Simulation summary

Compound; Symmetry; Case; Theory; Remark; Result
clean (100) facet of TiN; -; ordered monolayer of the phosphonic acid C6H7O3P (R-PO(OH)2 → RPO3* + H2, R = phenyl), 4.48 molecules/nm², 2 per cell; BEEF-vdW on rev-vdW-DF2 geometries; not checked against measurements; "reaction energy per molecule relative to the uncoated surface and gas-phase molecules (negative = favorable) -2.52 eV; Φ_bare 3.14 eV"
amorphous phase of Zn2SiO4; -; reaction Si-O + H2O → Si-OH + H-O of one molecule with one Si-O bond, average of 3 typical bonds; r2SCAN+rVV10; "this method missed its lab check on reaction energies; a learned potential made the glass; the search is unsure in glasses with a metal; at some sites the attacked bond doesn't fully break; at some sites it includes a lasting rearrangement of the glass"; overall reaction energy from the free gas molecule and guest-free glass to the product (negative if downhill) 0.38 eV
BN; P63/mmc; layered hexagonal structure, in tension along [0001], other stresses relaxed; optB88-vdW; -; "tensile stress (true) at 1% extension 0.35 GPa; tensile stress (true) at 2.5% extension 0.78 GPa; tensile stress (true) at 5% extension 1.34 GPa; tensile stress (true) at 7.5% extension 1.75 GPa; tensile stress (true) at 10% extension 2.01 GPa; tensile stress (true) at 12.5% extension 2.16 GPa"
monoclinic (P21/c) HfO2 with Gd on 6.25% of the cation sites, Si on 3.12% of the cation sites and compensating vacancies on 1.56% of the O sites; -; stress-free, one quasi-random Hf29Gd2SiO63 cell; r2SCAN+rVV10; -; "average effective coordination number of Gd 6.6; mean bond length around Gd 2.275 Å; average effective coordination number of Hf 6.5; mean bond length around Hf 2.119 Å; average effective coordination number of Si 4.0; mean bond length around Si 1.677 Å"
a-Si3N4 surface at coverages of 4.3 nm⁻² for NH2 and 4.3 nm⁻² for NH; -; "Br atom (bonded to Si of the surface; accepting an H bond from N) of reacted HfBr4 (split into Br3Hf (on N) and Br (on Si)), coverage = 0.86/nm2"; PBEsol ΔSCF on r2SCAN+rVV10 geometries; "not checked against measurements; one small patch, and a learned potential made the glass; the surface is metastable, as it has a lower form; other products may be lower"; Br 3d5/2 core-level shift with respect to Hf-bound Br in gaseous HfBr4 -2.77 eV
low-cristobalite SiO2 (101) facet terminated by single silanols at 4.9/nm²; -; "surface O atom (bonded to Si, and to Ta of the adsorbate; 0.3 Å below the adsorbate-free surface's top heavy atom) beside the adsorbed product of the step O-TaCl4* + H2O → O-TaCl3(OH)* + HCl (earlier: TaCl5 binds at O-H and loses Cl as HCl), coverage = 0.61/nm2"; r2SCAN on r2SCAN+rVV10 geometries; the product may have lower forms; "ground-state Bader charge of O -1.35 e; net Bader charge of the core-ionized oxygen atom, core-hole charge included -0.81 e"
InGaZnO4 (amorphous); -; O atom (bonded to 3 In and 1 Zn at 2.11 to 2.35 Å), pristine, quenched model 1; LAK on r2SCAN geometries; "such values missed their lab check; a learned potential made the glass"; ¹⁷O QCC (C_Q) -1.60 MHz
Nb1 Se3; P2_1/m; relaxed using the r2SCAN functional, b the shortest axis and c the longest; r2SCAN+SOC + Boltzmann transport with a constant mean free path; "not checked against measurements; without dispersion, so weakly bound layers or chains may lie too far apart"; "[ρ(B) − ρ(0)]/ρ(0) (orbital, B ⊥ J, mean of three axes, Bλ = 100 T nm) 2.7 %; [ρ(B) − ρ(0)]/ρ(0) (orbital, B ⊥ J, mean of three axes, Bλ = 1000 T nm) 160 %; orbital Δρ/ρ (B ∥ I, three-axis average, Bℓ = 100 T nm) 0.93 %; orbital Δρ/ρ (B ∥ I, three-axis average, Bℓ = 1000 T nm) 23 %"